First-principles data

trigonal Cu$_{3}$Si$_{2}$O$_{7}$ [P$\bar{3}$m1] / r²SCAN+U / ρ$_{calc}$ 3.56 g/cm³
rhombohedral Be$_{5}$MgN$_{4}$ [R3m] / DFT-r2SCAN / modulus of rigidity 139 GPa / elastic modulus (E) 340 GPa
triclinic Ba$_{4}$Lu$_{2}$O$_{10}$ [P$\bar{1}$] / DFT-HSE06 / computed minimum direct band gap 4.80 eV / ρ$_{calc}$ 6.45 g/cm³
monoclinic Rh$_{2}$Nb$_{2}$B$_{3}$ [Cm] / DFT-r2SCAN / formation energy per atom -0.7 eV atom⁻¹